Crystal	Space group	Functional	Formation enthalpy [eV atom⁻¹]
In2LaN5Sc2	#12	PET-OMAD-S (machine-learned potential)	-0.9